Within r2SCAN meta-GGA, hexagonal MoRu7 (P-6m2) is found to have an incompressibility of 329 GPa. defect chalcopyrite CdGa2Te4 (I-4) was studied in r2SCAN meta-GGA, where its incompressibility equals 30 GPa. cubic MgZrF6 (Fm-3m) was studied in r2SCAN meta-GGA, where its incompressibility equals 81 GPa. Within r2SCAN meta-GGA, BaMg2Al2N4 (Cm) is found to have an incompressibility of 137 GPa. Within r2SCAN meta-GGA, tetragonal BeAl2SiN4 (I-4) is found to have an incompressibility of 222 GPa. tetragonal MgZrN2 (I4_1/amd) was studied in r2SCAN meta-GGA, where its incompressibility equals 198 GPa. monoclinic Fe7Ni5 (C2/m) was studied in r2SCAN meta-GGA, where its incompressibility equals 189 GPa. tiemannite (HgSe) was studied in r²SCAN+rVV10, where its incompressibility equals 53 GPa. When it is measured, the bulk modulus is 51.7 GPa (zincblende). alpha-MgCl2 (R-3m) was studied in r2SCAN meta-GGA, where its incompressibility equals 16 GPa. Within r2SCAN meta-GGA, Ti3Ru (Immm) is found to have an incompressibility of 156 GPa. Within r²SCAN+U, orthorhombic BaMn2O4 (Pbcn) is found to have an incompressibility of 90 GPa. Li4SnSe4 (Pnma) was studied in r²SCAN+rVV10, where its incompressibility equals 30 GPa. tetragonal Zn2ZrO4 (P4_322) was studied in r2SCAN meta-GGA, where its incompressibility equals 159 GPa. Within r2SCAN meta-GGA, monoclinic ordered CuAlTe1.5S0.5 (C2) is found to have an incompressibility of 62 GPa. orthorhombic Ce2Ru2Sn (Cmmm) was studied in r2SCAN meta-GGA, where its incompressibility equals 105 GPa. Within r²SCAN+U, triclinic V4Mo2O13 (P1) is found to have an incompressibility of 69 GPa. orthorhombic FeB2 (Pnma) was studied in r2SCAN meta-GGA, where its incompressibility equals 327 GPa. Within r2SCAN meta-GGA, double perovskite Ca2ScSbO6 is found to have an incompressibility of 163 GPa. cubic TiW7 (Im-3m) was studied in r2SCAN meta-GGA, where its incompressibility equals 295 GPa. Within r2SCAN meta-GGA, orthorhombic ordered MgTe0.75S0.25 (Pmm2) is found to have an incompressibility of 41 GPa. trigonal MnCo2 (P-3m1) was studied in r2SCAN meta-GGA, where its incompressibility equals 161 GPa. Within r2SCAN meta-GGA, orthorhombic BaO3 (Aea2) is found to have an incompressibility of 54 GPa. cubic LaPdBi (F-43m) was studied in r²SCAN+rVV10, where its incompressibility equals 80 GPa. tetragonal Y4Al2O (I4/mmm) was studied in r2SCAN meta-GGA, where its incompressibility equals 71 GPa. Within r2SCAN meta-GGA, Ti3GeN (Cmcm) is found to have an incompressibility of 180 GPa. Within r2SCAN meta-GGA, Ca2ZnSn3 (P63/mmc) is found to have an incompressibility of 43 GPa. Within r2SCAN meta-GGA, orthorhombic MnPd5 (Cmmm) is found to have an incompressibility of 170 GPa. hexagonal Fe3GaGe2 (P6/mmm) was studied in r2SCAN meta-GGA, where its incompressibility equals 128 GPa. Within r²SCAN+rVV10, monoclinic Cs2In2As2O (C2/m) is found to have an incompressibility of 31 GPa. cubic TiTa3C4 (Pm-3m) was studied in r2SCAN meta-GGA, where its incompressibility equals 323 GPa. Within r2SCAN meta-GGA, ScNi3Ga2 (P63/mmc) is found to have an incompressibility of 147 GPa. Within r2SCAN meta-GGA, orthorhombic Mn6Co5Ge (Cmmm) is found to have an incompressibility of 104 GPa.